1. 4H-SiC (P63mc), F on C's site next to Mg on Si's site, 4H polytype, charge 0, spin 1/2, on the hexagonal site of C and the quasi-cubic site of Si, about C1 symmetry, nucleus: C with 4 Si at 1.85 to 1.90 Å, 1.85 Å from the atom with the most spin: r2SCAN on HSE06 geometries (remark: this charge is never the stable one; in a test radical the isotropic part was over 25% off the all-electron value) isotropic HFCC for ¹³C 18.3 MHz, b(¹³C) (where A∥ = a + 2b) 4.91 MHz
2. C (Fd-3m, #227), pair made of substitutional O and substitutional O, charge -1, spin 1/2, about Cs symmetry, nucleus: C with 4 C at 1.53 to 1.55 Å, 2.35 Å from the atom with the most spin: r2SCAN on HSE06 geometries (remark: in a test radical the isotropic part was over 25% off the all-electron value) isotropic HFCC for ¹³C 30.4 MHz, b(¹³C) (where A∥ = a + 2b) 2.76 MHz